Simulation summary

We ran EAM (force field) on Ni2AuAg (Pmm2) (-2% uniaxial strain along [100]) and found that its strain-induced change in total energy is 2.192 meV per atom and its stress along the uniaxial loading direction (positive for tension) is -2.527 GPa. When Sc2GeSiO7 (No. 8) (under biaxial strain of +1.6% in the (001) plane, other dimensions fixed) is calculated with PBE (remark: doubtful: it includes the strain energy of another functional's geometry), the strain-induced change in total energy is -6.879 meV per atom. We ran PBEsol on Pd2Au3Cu2Si3 (No. 10) (under uniaxial strain of +0.8% in the [010] direction) and found that its strain-induced change in total energy is 0.228 meV per atom and its stress along the uniaxial loading direction (positive for tension) is 0.561 GPa. When a sheet of W2S3Se (+3% uniaxial strain along a shortest lattice vector) is calculated with PET-OMat-S (machine-learned potential), the strain-induced change in total energy is 9.573 meV per atom and the 2D uniaxial stress σ (positive in tension) is 3.316 N/m.